Computed values

| Crystal | Space group | System | Functional | Remark | Result |
|---|---|---|---|---|---|
| iron ad-atom on a single freestanding sheet of 2H-phase WS2 | - | - | dielectric-dependent range-separated hybrid r²SCAN | - | lowest-energy charge state for a mid-gap Fermi level 1 e; upper end of the range of stable charges 1 e; q_min (stable charge states) 0.00 e |
| the gas-phase dissociation Sb(vinyl)2 → Sb(vinyl) + C2H3 | - | - | PBE0-D3(BJ)//ωB97X-D3(BJ) | not checked against measurements | bond dissociation energy at 0 K 2.70 eV |
| bare W(110) surface | - | reaction Hf(NMe2)4 → C8H23HfN4* + H* (by C-H scission; Hf(NMe2)4 = tetrakis(dimethylamido)hafnium) at a full inhibitor layer of trichloro(propyl)silane (bound by Si(nPr)Cl3 → SiC3H7* + 3 Cl*; 1.3 per nm²), less one molecule per cell,, 1.48 nm² cell, gas at 10 Pa | transition-state theory on optB88-vdW//r²SCAN+rVV10 | not checked against measurements; the inhibitors move aside, over an unknown barrier; with estimated vibrations | Arrhenius activation energy Ea with the adsorbed state as initial state, T = 250 °C 0.41 eV; log10 of the rate constant from the adsorbed state in s⁻¹ at 250 °C 9.1; log10 kr (reverse reaction, kr in s⁻¹) at 250 °C 5.1; log10 of the reaction probability at 250 °C 0.0 |
| Ni3Al | Pm-3m | O migration by the interstitial mechanism, at the highest saddle for diffusion in three dimensions, O next to 1 Al and 3 Ni | r2SCAN meta-GGA | run without spin, though r2SCAN would give the crystal moments | partial charge on oxygen from Bader analysis -1.25 e; volume of the O atom's Bader basin 8.6 Å^3 |